Computed values

- θ-alumina (No. 12), under +3.38% shear between [001] and [010]: rigid-ion Morse (force field) lowest optical phonon at the zone centre (negative if imaginary) 173.3 cm⁻¹
- In2GaAlO6 (No. 187): PBE lowest optical phonon at the zone centre (negative if imaginary) 86.14 cm⁻¹, mean electronic relative permittivity 4.287, long-wavelength refractive index (mean over directions) 2.071
- InGa3AlSb5 (No. 44): SevenNet-0 (machine-learned potential) lowest optical phonon at the zone centre (negative if imaginary) 34.91 cm⁻¹
- antifluorite rubidium sulfide: PET-MAD-S 1.6 (machine-learned potential) lowest optical phonon at the zone centre (negative if imaginary) 80.06 cm⁻¹
- Ga (Cmce), -1% biaxial strain in the (100) plane: SevenNet-0 (machine-learned potential) (remark: doubtful: it relaxed to a cell whose proportions differ from the given one's by over 8%) lowest optical phonon at the zone centre (negative if imaginary) 58.14 cm⁻¹
- Nb2CGe (No. 194), same cell size and shape as Nb2CSn: PBEsol lowest optical phonon at the zone centre (negative if imaginary) 63.03 cm⁻¹
- BN (boron nitride) (No. 187), under biaxial strain of +3% in the (0001) plane, other dimensions fixed: optB88-vdW lowest optical phonon at the zone centre (negative if imaginary) 64.30 cm⁻¹
- hexagonal molybdenum ditelluride: LDA lowest optical phonon at the zone centre (negative if imaginary) 26.10 cm⁻¹
- Ba2BeO3 (No. 64): MACE-MPA-0 (machine-learned potential) lowest optical phonon at the zone centre (negative if imaginary) 56.41 cm⁻¹
- SrTiO3 (strontium titanate) (No. 38), same cell size and shape as BaTiO3: PBEsol lowest optical phonon at the zone centre (negative if imaginary) -82.79 cm⁻¹, mean electronic relative permittivity 5.605, long-wavelength refractive index (mean over directions) 2.368 [measured: unstrained SrTiO3 (Pm-3m): electronic permittivity 6.2 (from n squared); unstrained SrTiO3 (phase not stated): refractive index 2.38 (4.2 to 300 K)]
- Sc2InAlN4 (No. 10): MACE-MPA-0 (machine-learned potential) lowest optical phonon at the zone centre (negative if imaginary) 122.4 cm⁻¹
- Zr3Ge3N8 (No. 146): SevenNet-0 (machine-learned potential) lowest optical phonon at the zone centre (negative if imaginary) 84.71 cm⁻¹
- zinc-blende AlAs (F-43m), +1.5% uniaxial strain along [111], other dimensions held: PBEsol lowest optical phonon at the zone centre (negative if imaginary) 344.9 cm⁻¹
- PbSiAs2 (No. 160): PET-MAD-S 1.6+D3(BJ) (machine-learned potential) lowest optical phonon at the zone centre (negative if imaginary) 47.36 cm⁻¹
- ScPS4 (I-4): PBE lowest optical phonon at the zone centre (negative if imaginary) 66.52 cm⁻¹, mean electronic relative permittivity 5.491, long-wavelength refractive index (mean over directions) 2.343
- wurtzite gallium antimonide (No. 186), biaxially strained by -1% in the (0001) plane: PBEsol lowest optical phonon at the zone centre (negative if imaginary) 37.25 cm⁻¹
- dhcp Al (P63/mmc), at 6 GPa: optB88-vdW lowest optical phonon at the zone centre (negative if imaginary) 76.56 cm⁻¹
- 1T-HfSe2 (P-3m1): rev-vdW-DF2 lowest optical phonon at the zone centre (negative if imaginary) 94.98 cm⁻¹
- rutile tin dioxide, at 12 gigapascals: PBE lowest optical phonon at the zone centre (negative if imaginary) -63.79 cm⁻¹
- SnSi3Ge4 (No. 115), under uniaxial strain of -1.6% in the [001] direction: r²SCAN lowest optical phonon at the zone centre (negative if imaginary) 61.95 cm⁻¹
- WMoS2Te2 (No. 156): PET-OMat-S+D3(BJ) (machine-learned potential) lowest optical phonon at the zone centre (negative if imaginary) 30.93 cm⁻¹
- InCl (indium(I) chloride) (No. 63): MACE-MPA-0 (machine-learned potential) lowest optical phonon at the zone centre (negative if imaginary) 19.73 cm⁻¹
- ZnTiO3 (zinc metatitanate) (No. 33), biaxially strained by +1.5% in the (001) plane: PBE lowest optical phonon at the zone centre (negative if imaginary) 67.64 cm⁻¹
- Al2AsSb (P-4m2), +3% biaxial strain in the (001) plane: LAK lowest optical phonon at the zone centre (negative if imaginary) 95.39 cm⁻¹
- anti-CdCl2-type cesium oxide (No. 166), biaxially strained by +2.4% in the (0001) plane: LDA lowest optical phonon at the zone centre (negative if imaginary) 53.99 cm⁻¹
- GeSiO4 (No. 4): PBEsol lowest optical phonon at the zone centre (negative if imaginary) 61.50 cm⁻¹
- CuAu-I ordered GaInAs2, biaxially strained by -0.5% in the (001) plane: PET-OMat-S (machine-learned potential) lowest optical phonon at the zone centre (negative if imaginary) 51.99 cm⁻¹
- Ga2BC2 (No. 139): MACE-MPA-0 (machine-learned potential) lowest optical phonon at the zone centre (negative if imaginary) -173.8 cm⁻¹
- trigonal selenium (No. 154), ε = +3% along [11-20], all other strain components zero: PBE+D3(BJ) lowest optical phonon at the zone centre (negative if imaginary) 119.2 cm⁻¹
- PTaO4 (No. 65): PBEsol lowest optical phonon at the zone centre (negative if imaginary) 123.0 cm⁻¹
- KVSe2 (No. 15): MACE-MPA-0 (machine-learned potential) (remark: doubtful: it relaxed to a cell whose proportions differ from the given one's by over 8%) lowest optical phonon at the zone centre (negative if imaginary) 33.99 cm⁻¹
- RbSnBr3 (rubidium tin bromide) (No. 221): PBE lowest optical phonon at the zone centre (negative if imaginary) -29.13 cm⁻¹